Computed values

r2SCAN predicts that Y2In in P-62m has an average volume of yttrium atoms by Bader partitioning of 21.8 Å³ and an average volume of indium atoms by Bader partitioning of 45.3 Å³.
r2SCAN gives Li2AgCl3 in Fdd2 an average volume of lithium atoms by Bader partitioning of 3.6 Å³, an average volume of silver atoms by Bader partitioning of 24.1 Å³ and an average volume of chlorine atoms by Bader partitioning of 34.1 Å³.
r2SCAN predicts that La3Cu2Zn in Cmmm has an average volume of lanthanum atoms by Bader partitioning of 24.6 Å³, an average volume of copper atoms by Bader partitioning of 25.1 Å³ and an average volume of zinc atoms by Bader partitioning of 25.7 Å³.
r2SCAN gives CaCu8Sn3 in P3m1 an average volume of calcium atoms by Bader partitioning of 12.2 Å³, an average volume of copper atoms by Bader partitioning of 13.8 Å³ and an average volume of tin atoms by Bader partitioning of 21.0 Å³.
r2SCAN+rVV10 gives K2NdP2S7 in P21/c an average volume of potassium atoms by Bader partitioning of 21.8 Å³, an average volume of neodymium atoms by Bader partitioning of 19.0 Å³, an average volume of phosphorus atoms by Bader partitioning of 10.1 Å³ and an average volume of sulfur atoms by Bader partitioning of 31.0 Å³.
r2SCAN gives PtSc4Se2S in P2/m an average volume of platinum atoms by Bader partitioning of 31.2 Å³, an average volume of scandium atoms by Bader partitioning of 11.0 Å³, an average volume of selenium atoms by Bader partitioning of 29.4 Å³ and an average volume of sulfur atoms by Bader partitioning of 25.9 Å³.
r2SCAN predicts that Hf4Mn3Ni in P2/m has an average volume of hafnium atoms by Bader partitioning of 16.5 Å³, an average volume of manganese atoms by Bader partitioning of 17.9 Å³ and an average volume of nickel atoms by Bader partitioning of 18.7 Å³.
r2SCAN predicts that ZrCrSi2 in Pbam has an average volume of zirconium atoms by Bader partitioning of 13.7 Å³, an average volume of chromium atoms by Bader partitioning of 11.5 Å³ and an average volume of silicon atoms by Bader partitioning of 17.7 Å³.
r2SCAN+rVV10 predicts that Y4SiBr6 in Pbam has an average volume of yttrium atoms by Bader partitioning of 16.2 Å³, an average volume of silicon atoms by Bader partitioning of 33.7 Å³ and an average volume of bromine atoms by Bader partitioning of 37.9 Å³.
r2SCAN predicts that orthorhombic Nd2S3 has an average volume of neodymium atoms by Bader partitioning of 18.7 Å³ and an average volume of sulfur atoms by Bader partitioning of 27.4 Å³.
r2SCAN predicts that La2HfCo in Pnma has an average volume of lanthanum atoms by Bader partitioning of 26.3 Å³, an average volume of hafnium atoms by Bader partitioning of 28.1 Å³ and an average volume of cobalt atoms by Bader partitioning of 23.4 Å³.
r2SCAN+U+rVV10 predicts that CsMoH2Br8 in P-1 has an average volume of cesium atoms by Bader partitioning of 37.4 Å³, an average volume of molybdenum atoms by Bader partitioning of 12.9 Å³, an average volume of hydrogen atoms by Bader partitioning of 4.6 Å³ and an average volume of bromine atoms by Bader partitioning of 35.1 Å³.
r2SCAN+rVV10 gives Sr6In2NF in Fm-3m an average volume of strontium atoms by Bader partitioning of 22.1 Å³, an average volume of indium atoms by Bader partitioning of 61.5 Å³, an average volume of nitrogen atoms by Bader partitioning of 19.6 Å³ and an average volume of fluorine atoms by Bader partitioning of 15.9 Å³.
r2SCAN predicts that Ca3SiN3F in C2/c has an average volume of calcium atoms by Bader partitioning of 12.5 Å³, an average volume of silicon atoms by Bader partitioning of 3.2 Å³, an average volume of nitrogen atoms by Bader partitioning of 17.6 Å³ and an average volume of fluorine atoms by Bader partitioning of 15.8 Å³.
r2SCAN gives La3Pt4Ga2 in C2/m an average volume of lanthanum atoms by Bader partitioning of 20.9 Å³, an average volume of platinum atoms by Bader partitioning of 26.3 Å³ and an average volume of gallium atoms by Bader partitioning of 15.7 Å³.
r2SCAN gives TiNbZn in Fmm2 an average volume of titanium atoms by Bader partitioning of 12.7 Å³, an average volume of niobium atoms by Bader partitioning of 19.1 Å³ and an average volume of zinc atoms by Bader partitioning of 17.5 Å³.
r2SCAN+U gives Na3CeI6 in C2 an average volume of sodium atoms by Bader partitioning of 10.5 Å³, an average volume of cerium atoms by Bader partitioning of 22.4 Å³ and an average volume of iodine atoms by Bader partitioning of 57.2 Å³.
r2SCAN+rVV10 predicts that Ba2CeCdSe5 in Cmc21 has an average volume of barium atoms by Bader partitioning of 27.2 Å³, an average volume of cerium atoms by Bader partitioning of 19.8 Å³, an average volume of cadmium atoms by Bader partitioning of 20.8 Å³ and an average volume of selenium atoms by Bader partitioning of 34.8 Å³.
r2SCAN gives Zr2Co3Cu in P63/mmc an average volume of zirconium atoms by Bader partitioning of 14.2 Å³, an average volume of cobalt atoms by Bader partitioning of 14.3 Å³ and an average volume of copper atoms by Bader partitioning of 14.4 Å³.
r2SCAN gives VAu7 in Fm-3m an average volume of vanadium atoms by Bader partitioning of 11.3 Å³ and an average volume of gold atoms by Bader partitioning of 18.2 Å³.
r2SCAN predicts that La2IrGa2 in C2/m has an average volume of lanthanum atoms by Bader partitioning of 24.2 Å³, an average volume of iridium atoms by Bader partitioning of 27.6 Å³ and an average volume of gallium atoms by Bader partitioning of 24.3 Å³.
r2SCAN gives Pd4PtIn5 in P4/mmm an average volume of palladium atoms by Bader partitioning of 18.5 Å³, an average volume of platinum atoms by Bader partitioning of 20.9 Å³ and an average volume of indium atoms by Bader partitioning of 16.0 Å³.
r2SCAN gives LiSr2SiO4F in P21/m an average volume of lithium atoms by Bader partitioning of 3.0 Å³, an average volume of strontium atoms by Bader partitioning of 16.1 Å³, an average volume of silicon atoms by Bader partitioning of 2.7 Å³, an average volume of oxygen atoms by Bader partitioning of 15.5 Å³ and an average volume of fluorine atoms by Bader partitioning of 13.4 Å³.
r2SCAN gives Nb2CoAl3 in P63/mmc an average volume of niobium atoms by Bader partitioning of 17.0 Å³, an average volume of cobalt atoms by Bader partitioning of 22.3 Å³ and an average volume of aluminum atoms by Bader partitioning of 10.8 Å³.
r2SCAN+U+rVV10 gives Na4FeI6F in F-43m an average volume of sodium atoms by Bader partitioning of 10.8 Å³, an average volume of iron atoms by Bader partitioning of 12.3 Å³, an average volume of iodine atoms by Bader partitioning of 56.1 Å³ and an average volume of fluorine atoms by Bader partitioning of 22.9 Å³.
r2SCAN gives Zr6AuSb2 in P-62m an average volume of zirconium atoms by Bader partitioning of 18.2 Å³, an average volume of gold atoms by Bader partitioning of 28.6 Å³ and an average volume of antimony atoms by Bader partitioning of 31.5 Å³.
r2SCAN predicts that Lu3Au3Sb4 in I-43d has an average volume of lutetium atoms by Bader partitioning of 15.7 Å³, an average volume of gold atoms by Bader partitioning of 25.1 Å³ and an average volume of antimony atoms by Bader partitioning of 28.1 Å³.
r2SCAN+U predicts that MgMnVO4 in C2221 has an average volume of magnesium atoms by Bader partitioning of 4.6 Å³, an average volume of manganese atoms by Bader partitioning of 11.7 Å³, an average volume of vanadium atoms by Bader partitioning of 6.9 Å³ and an average volume of oxygen atoms by Bader partitioning of 13.3 Å³.
r2SCAN+rVV10 predicts that Rb2PbHfTe4 in P2/m has an average volume of rubidium atoms by Bader partitioning of 30.1 Å³, an average volume of lead atoms by Bader partitioning of 27.1 Å³, an average volume of hafnium atoms by Bader partitioning of 15.8 Å³ and an average volume of tellurium atoms by Bader partitioning of 46.7 Å³.
r2SCAN predicts that VMn5Si2 in R-3m has an average volume of vanadium atoms by Bader partitioning of 9.1 Å³, an average volume of manganese atoms by Bader partitioning of 10.9 Å³ and an average volume of silicon atoms by Bader partitioning of 12.9 Å³.
r2SCAN+rVV10 predicts that Os2OF8 in C2/m has an average volume of osmium atoms by Bader partitioning of 11.0 Å³, an average volume of oxygen atoms by Bader partitioning of 14.4 Å³ and an average volume of fluorine atoms by Bader partitioning of 14.8 Å³.
r2SCAN predicts that Pt9GaAl2 in P4/mmm has an average volume of platinum atoms by Bader partitioning of 17.4 Å³, an average volume of gallium atoms by Bader partitioning of 10.4 Å³ and an average volume of aluminum atoms by Bader partitioning of 5.1 Å³.